{"formula": "the gas-phase dissociative electron attachment e⁻ + GeClBr → GeBr⁻ + Cl", "xc": "CCSD(T)//ωB97X-D3(BJ)", "remark": "not checked against measurements", "E_th (thermochemical, 0 K) [eV]": 2.57}
{"formula": "monoclinic HfO2", "sg": "P21/c", "case": "Mg on Hf's site next to a vacancy of O, charge +1, spin 1/2, on the O site with 3 Hf at a mean 2.08 Å, about C1 symmetry, nucleus: Hf with 7 O at 2.02 to 2.24 Å, 2.18 Å from the atom with the most spin", "xc": "r²SCAN on HSE06 geometries", "remark": "this charge is never the stable one", "atomic spin population (Voronoi partitioning) [electrons]": -0.011}
{"formula": "CH3CH(CH3)NCH on Ni(111)", "xc": "optB88-vdW//rev-vdW-DF2", "remark": "the same calculation in rev-vdW-DF2 missed its lab check", "reaction energy to form it from the gases CH4, NH3 and H2 [eV]": 2.72}
{"formula": "InGaZnO4", "sg": "P2/m", "case": "N substitutional on O, with its cations ordered, on the O site with 2 Ga + 2 Zn neighbours at a mean 2.03 Å, net spin 1 μB at charge 0 and 0 μB at charge -1", "xc": "DD-r²SCAN", "remark": "such values missed their lab check", "emission linewidth at 0 K for hole capture by the -1 charge state [eV]": 0.45}
{"formula": "amorphous In-Ga-Zn oxide (In:Ga:Zn = 3:1:1)", "case": "O atom (neighbours Ga at 2.11 Å (which has 5 O), In at 2.16 Å (6 O), In at 2.17 Å (6 O), In at 2.28 Å (4 O); 3.07 Å from the defect) at an O vacancy (charge +1; the missing O was bonded to 4 In; nearest metals In at 2.1 Å, In at 2.2 Å, In at 2.6 Å, In at 2.6 Å and In at 3.7 Å)", "xc": "LAK on r²SCAN geometries", "remark": "not checked against measurements; a learned potential made the glass; the structure isn't a minimum in HSE06; it may ionize in a larger cell; this form is never the stable one in HSE06", "¹⁷O a_iso [MHz]": -61.8, "principal value of A(¹⁷O) with the smallest magnitude [MHz]": -53.1, "¹⁷O hyperfine tensor eigenvalue of second-largest magnitude [MHz]": -53.4, "principal value of A(¹⁷O) with the largest magnitude [MHz]": -79.0}
{"formula": "amorphous In-Zn oxide (In:Zn = 2:1)", "case": "O atom (bonded to 3 In and 1 Zn; 3.07 Å from the defect) at an O vacancy (charge 0; the missing O was bonded to 3 In; nearest metals In at 1.4 Å, In at 2.1 Å, In at 2.4 Å, In at 3.3 Å and In at 3.3 Å)", "xc": "r²SCAN", "remark": "not checked against measurements; a learned potential made the glass; with the core hole its sign may differ", "initial-state contribution to the O 1s binding energy shift from the average over O atoms in the defect-free film [eV]": -0.03, "O 1s binding energy shift in the initial-state approximation, relative to the same atom without the defect [eV]": 0.14}
{"formula": "Pca2_1 ZrO2:(Al,Gd) with 3.12% Al and 3.12% Gd on the cation sublattice and 1.56% charge-compensating V_O on the O sublattice", "case": "stress-free, one quasi-random Zr30AlGdO63 cell, uniform polarization reversal with the polar and spacer layers swapping roles", "xc": "HSE06 on r²SCAN+rVV10 geometries", "remark": "4f levels left out", "calculated bandgap (at the transition state) [eV]": 5.27}
{"formula": "α-cristobalite SiO2(101) with 4.9 Q³ silanols/nm²", "case": "surface O atom (bonded to H and Si, and to Hf of the adsorbate; donating an H bond to O; level with the adsorbate-free surface's top heavy atom) beside the adsorbed product of the step Ge-O-H* + HfCl4 → Ge-O-HfCl3* + HCl (earlier: GeCl4 binds at O-H and loses Cl as HCl, then H2O replaces the grafted group's Cl with OH, releasing HCl (three times)), coverage 0.61 per nm²", "xc": "HSE06 ΔSCF on r²SCAN+rVV10 geometries", "remark": "its lab check passed, but had no case like this; the product may have lower forms", "oxygen 1s ionisation energy referred to the adsorbate-free surface's vacuum level after calibration against a single measured line [eV]": 539.57, "O 1s binding energy shift relative to the substrate peak [eV]": 1.62}
{"formula": "F in place of one Mo atom 5.0 Å below the Si-terminated tetragonal MoSi2(112) surface", "case": "F relaxes off the site", "xc": "rev-vdW-DF2", "remark": "this method missed its lab check on pure metals", "reaction energy for substituting F for Mo, consuming HF(g) and yielding ½ H2(g) and Mo(s) [eV]": 4.13}
{"formula": "a free-standing (001) film of 10 cation layers cut from rutile (P42/mnm) TiO2", "case": "at -2% biaxial strain, bare", "xc": "r²SCAN+rVV10", "remark": "this method missed its lab check", "(d_1,2 − d_bulk)/d_bulk for cation planes numbered from the face with higher E_vac [%]": -45.1, "(d_2,3 − d_bulk)/d_bulk for cation planes numbered from the face with higher E_vac [%]": 39.6, "(d_3,4 − d_bulk)/d_bulk for cation planes numbered from the face with higher E_vac [%]": -28.2, "(d_4,5 − d_bulk)/d_bulk for cation planes numbered from the face with higher E_vac [%]": 27.1, "(d_5,6 − d_bulk)/d_bulk for cation planes numbered from the face with higher E_vac [%]": -23.9, "(d_6,7 − d_bulk)/d_bulk for cation planes numbered from the face with higher E_vac [%]": 27.1}
{"formula": "surface reaction MoO2(C2H4)I_ads → MoO2I_ads + C2H4_ads over Mo(110)", "xc": "r²SCAN+rVV10//rev-vdW-DF2", "remark": "this method puts whole depositions too far uphill; a bond is so stretched that an adsorbate may be little more than its pieces", "reaction energy with each species adsorbed separately [eV]": -0.39}
{"formula": "amorphous-phase Ga2O3", "case": "O atom (neighbours Ga at 1.85 Å (which has 3 O), Ga at 1.87 Å (5 O), Ga at 1.95 Å (5 O); 3.43 Å from the defect) at an O vacancy holding one H (charge 0; as H on metal; the missing O was bonded to 3 Ga; nearest metals Ga at 1.8 Å, Ga at 2.2 Å, Ga at 2.2 Å, Ga at 3.0 Å and Ga at 3.2 Å)", "xc": "r²SCAN", "remark": "not checked against measurements; a learned potential made the glass; this form is never the stable one in HSE06", "¹⁷O a_iso [MHz]": -48.2, "principal value of A(¹⁷O) with the smallest magnitude [MHz]": -40.6, "¹⁷O hyperfine tensor eigenvalue of second-largest magnitude [MHz]": -40.9, "principal value of A(¹⁷O) with the largest magnitude [MHz]": -62.9}
{"formula": "bare ruthenium(0001)", "case": "RuO4 adsorbed on a full inhibitor layer of hexanethiol (bound by HexSH → C6H13S* + ½ H2; 5.7 per nm²), less one molecule per cell,, 1.57 nm² cell, gas at 10 Pa", "xc": "transition-state theory on rev-vdW-DF2//r²SCAN+rVV10", "remark": "not checked against measurements; with estimated vibrations", "log₁₀ of the equilibrium fractional surface coverage of the undissociated molecule at 250 °C, reactions excluded": 0.0}
{"formula": "a-InGaZnO (In:Ga:Zn = 2:1:1)", "case": "In atom (neighbours O at 2.10, 2.11, 2.16, 2.17 and 2.22 Å; nearest metal In at 3.15 Å; 2.14 Å from the defect) at an O vacancy (charge +2; the missing O was bonded to 4 In; nearest metals In at 2.1 Å, In at 2.5 Å, In at 2.6 Å, In at 2.7 Å and Zn at 3.6 Å)", "xc": "r²SCAN ΔSCF", "remark": "not checked against measurements; a learned potential made the glass; without the cell's charged background, about 0.2 eV higher per unit of positive charge", "In 3d core-level shift (CLS) from the mean In binding energy in the pristine film [eV]": 0.50}
{"formula": "HfZrO4", "sg": "P-1", "case": "Au on Hf's site, an ordered alloy", "xc": "r²SCAN", "minimum Au–O interatomic distance in charge state -2 [Å]": 2.06, "displacement of Au from the lattice site in charge state -2 [Å]": 0.70, "minimum Au–O interatomic distance in charge state -3 [Å]": 1.99, "displacement of Au from the lattice site in charge state -3 [Å]": 1.23}
{"formula": "cyclo[CH2CH2CH2CH2CH2CH2CH2CH2] on Si-terminated PtSi(011) (axes b < a < c)", "xc": "optB88-vdW//rev-vdW-DF2", "remark": "the same calculation in rev-vdW-DF2 missed its lab check on binding energies", "ΔG of adsorption at 200 °C and a pressure of 10 Pa, harmonic adsorbate model [eV]": 0.49, "ΔG of adsorption at 300 °C and a pressure of 10 Pa, harmonic adsorbate model [eV]": 0.73, "ΔG of adsorption at 400 °C and a pressure of 10 Pa, harmonic adsorbate model [eV]": 0.97}
{"formula": "CaPtSn", "sg": "Pnma", "case": "r2SCAN structure, axes b < a < c", "xc": "r²SCAN + SOC", "average Fermi velocity [×10⁵ m/s]": 5.72}
{"formula": "free pair of neutral argon and niobium atoms", "case": "lowest electronic state found, spin-unrestricted", "xc": "scalar-relativistic r²SCAN", "net number of unpaired spins at a separation of 0.25 Å": 3, "net number of unpaired spins at a separation of 0.3 Å": 3, "net number of unpaired spins at a separation of 0.35 Å": 3, "net number of unpaired spins at a separation of 0.4 Å": 1, "net number of unpaired spins at a separation of 0.45 Å": 1, "net number of unpaired spins at a separation of 0.5 Å": 3}
{"formula": "P42/nmc tetragonal HfO2 containing 12.5% cerium on the metal sites", "case": "clamped to the polar phase's (111) plane at +2% biaxial strain, in its own lowest orientation, one quasi-random Hf28Ce4O64 cell", "xc": "GGA-PBEsol", "remark": "not checked against measurements; the tetragonal cell is distorted, and is tetragonal only on average", "orientationally averaged ε_∞": 5.51}
{"formula": "a-InGaZnO (In:Ga:Zn = 10:1:1)", "case": "mean spectrum of 8 random O atoms, defect-free, quenched sample 3, 1 eV broadening, energy scale calibrated to ZnO's measured peak", "xc": "r²SCAN with half a core hole", "remark": "not checked against measurements; a learned potential made the glass", "X-ray absorption cross-section σ at O K-edge peak 1 of 3 [Mb]": 0.81, "O K-edge XAS intensity at the top of peak 2 of 3 (as a cross section) [Mb]": 0.95, "maximum cross-section of the 3rd of 3 peaks in the O K-edge absorption spectrum [Mb]": 0.85}
{"formula": "substitutional Ti at the Si site 5.4 Å below the Sc-terminated ScSi(010) surface", "case": "axes c < a < b", "xc": "rev-vdW-DF2", "remark": "this method missed its lab check on pure metals; run without spin, though it may be magnetic", "substitution energy E_sub (Ti on the Si site, elemental solid reference states) [eV]": 3.12}
{"formula": "otherwise H-terminated Si(001)-(2×1)", "case": "reaction SiH4(g) → SiH3* + H* (dissociative adsorption) at the two atoms of one dimer (bare Ge and bare Ge), 2.36 nm² cell", "xc": "ωB97M-V//r²SCAN+rVV10 with a CCSD(T) cluster correction", "remark": "not checked against measurements", "adsorption energy of the reactant before it reacts (negative values mean binding) [eV]": -0.30, "reaction energy ΔE, separated reactants → product [eV]": -1.90}
{"formula": "an O vacancy holding one H in amorphous In-Ga-Zn oxide (In:Ga:Zn = 1:3:2)", "case": "charge -1, with H bonded to Zn at 1.62 Å, Ga at 1.84 Å, and 2.48 Å from the nearest O", "xc": "r²SCAN", "remark": "a learned potential made the glass; this method's wavenumbers just missed their lab check", "top harmonic frequency among the H vibrations [cm⁻¹]": 1656, "Bader charge of H [e]": -0.48}
{"formula": "aqueous cleavage of the Sn-O bond of Sn(OH)3-OSn(OH)2CH3 (a cluster model of a tin-oxo resist) by HF2⁻", "case": "3 further explicit waters, etchant at 1 mol/L, a path on which the metal first binds the new group", "xc": "r²SCAN-D4/SMD//B3LYP-D4", "remark": "this method missed its lab check; includes the metal's uptake of water; the metal may hold too few waters; forms with a further bridge, which can be much lower, were left out", "ΔG_RC relative to isolated reactants (T = 25 °C) [kJ/mol]": -32.5, "Gibbs free energy of the first transition state (Sn-F bond formation and H transfer) relative to the separated reactants at 25 °C [kJ/mol]": -18.9, "ΔG(INT) relative to isolated reactants (bond unbroken, new metal-bound group other than H₂O, T = 25 °C) [kJ/mol]": -78.0, "Gibbs energy of the Sn–O cleavage transition state (TS2) at 25 °C measured from the reactants at infinite separation [kJ/mol]": -38.4, "ΔG_PC relative to isolated reactants (T = 25 °C) [kJ/mol]": -92.4}
{"formula": "thermal ALD of Al3Ti on Al-terminated Al3Ti(110) from Ti(N(CH3)2)4, then AlH3(N(CH3)3)", "case": "doses: 10 Pa for 2 s then 100 Pa for 10 s, with 5 s purges", "xc": "a mean-field microkinetic model on RPBE//rev-vdW-DF2 (worse than guessing on published processes)", "remark": "this model missed its lab check; the model has no sink for the precursor's carbon, so any that stays limits growth; some by-products' volatility is assumed; saturation is unsure, as dense layers rebuild the surface; the cycles deposit an excess of the co-reactant's metal; the co-reactant alone keeps depositing its own metal", "net growth per cycle (GPC) of Al at 100 °C [atoms/nm²]": 320000, "net growth per cycle (GPC) of Ti at 100 °C [atoms/nm²]": 0.00, "net growth per cycle (GPC) of Al at 200 °C [atoms/nm²]": 1.7e+06, "net growth per cycle (GPC) of Ti at 200 °C [atoms/nm²]": 0.00, "net growth per cycle (GPC) of Al at 300 °C [atoms/nm²]": 1.6e+06, "net growth per cycle (GPC) of Ti at 300 °C [atoms/nm²]": 0.00}
{"formula": "wurtzite GaN with Sc on 33.3% of the cation sites", "case": "(0001) film at -1% biaxial strain, one quasi-random Ga32Sc16N48 cell, single domain", "xc": "r²SCAN", "remark": "not checked against measurements", "e33 [C/m2]": 1.31, "e31 [C/m2]": -0.56, "e15 [C/m2]": -0.30, "e31,f [C/m2]": -1.20}
{"formula": "m-ZrO2", "case": "N substitutional on O, charge +2, spin 1/2, on the O site with 3 Zr at a mean 2.09 Å, about C1 symmetry, nucleus: O with 3 Zr at 2.07 to 2.18 Å, 2.63 Å from the atom with the most spin", "xc": "PBEsol on HSE06 geometries", "isotropic ¹⁷O hyperfine constant A_iso [MHz]": -3.66, "axial component of the ¹⁷O hyperfine tensor, (A∥ − A_iso)/2 [MHz]": -5.97, "atomic spin population (Voronoi partitioning) [electrons]": 0.040}
{"formula": "gas-phase reaction ZnMe2(PH3) → ZnMe2 + PH3", "xc": "PBE0-D3(BJ)", "remark": "a ligand is only loosely held", "length of the Zn-P bond to the dissociating ligand before dissociation [Å]": 3.104, "total WMBO to the leaving ligand": 0.04, "q_Bader(leaving ligand) in the reactant [e]": 0.03, "vertical electronic dissociation energy (unrelaxed fragments) [kJ/mol]": 16}
{"formula": "substitutional Ti on the Se site in freestanding 2H-MoSe2 monolayer", "xc": "rev-vdW-DF2", "remark": "a lower bound, as the guest's own compounds aren't counted; not checked against measurements", "zero-charge defect formation energy, molybdenum-rich growth conditions, bulk hcp Ti as reference phase [eV]": 1.55, "zero-charge defect formation energy, selenium-rich growth conditions, bulk hcp Ti as reference phase [eV]": 2.47}
{"formula": "single Ni atom on free-standing ML 1H-WS2 with one empty S column", "case": "at the transition state for passing through", "xc": "r²SCAN+rVV10", "out-of-plane distance from the center plane of the sheet [Å]": 0.68, "Bader charge of Ni [e]": -0.59, "μ_Ni (Hirshfeld) [μB]": 0.00, "net spin moment [μB]": 0, "nearest-neighbour Ni–W distance [Å]": 2.20, "ΔE_def(sheet) [eV]": 3.20}
{"formula": "bare cobalt(0001)", "case": "reaction [C2H5O]* + HfCl4 → Cl* + [C2H5O]HfCl3 at a full inhibitor layer of ethanol (bound by EtOH → C2H5O* + ½ H2; 5.4 per nm²), 1.47 nm² cell", "xc": "rev-vdW-DF2//r²SCAN+rVV10", "remark": "not checked against measurements", "adsorbed-product state energy with respect to the isolated reactants [eV]": -0.90, "reaction energy from the separated reactants to the separated products [eV]": -0.42}
{"formula": "amorphous HfSiO4", "case": "reaction Hf-O + H2 → Hf-H + H-O of one molecule with one Hf-O bond, at one 2.07 Å bond picked as typical, with the attacked Hf bonded to 6 O, and the leaving O to 1 Si and 2 Hf at angles of 100° and 141° to the bond", "xc": "transition-state theory on r²SCAN+rVV10", "remark": "not checked against measurements; a learned potential made the glass; the search is unsure in glasses with a metal; rough, as the saddle's unstable mode wasn't resolved; the attacked bond doesn't fully break; no tunnelling or back reaction", "lg k at 400 °C (rate constant k in s⁻¹, reactant molecule already beside the bond)": -1.8, "log10(r/s⁻¹) for the per-bond rate r at 400 °C and an equilibrium gas pressure of 1 bar": -8.9, "lg k at 900 °C (rate constant k in s⁻¹, reactant molecule already beside the bond)": 3.7, "log10(r/s⁻¹) for the per-bond rate r at 900 °C and an equilibrium gas pressure of 1 bar": -2.5}